DFT results

Q: What does r2SCAN+rVV10 give for a wurtzite-phase Al0.67Sc0.33N (0001) layer between two grounded Ti-terminated TiN (111) contacts (8 cation planes thick, ordered alloy with zigzag chains of the rarer cation, rock-salt TiN strained to fit the film, abrupt single-domain model, with Ru in place of the metal of the electrode's first plane at its top interface, polarized away from the top interface, planes counted from the interface that the polarization points away from) (remark: not checked against measurements; the electrode is strained by up to 5.6%; an electrode reconstructed)?
A: The out-of-plane polar displacement of cations relative to anions in cation layer 1 is 0.47 Å, the out-of-plane polar displacement of cations relative to anions in cation layer 2 is 0.51 Å, the out-of-plane polar displacement of cations relative to anions in cation layer 3 is 0.51 Å, the out-of-plane polar displacement of cations relative to anions in cation layer 4 is 0.50 Å, the out-of-plane polar displacement of cations relative to anions in cation layer 5 is 0.50 Å and the out-of-plane polar displacement of cations relative to anions in cation layer 6 is 0.50 Å.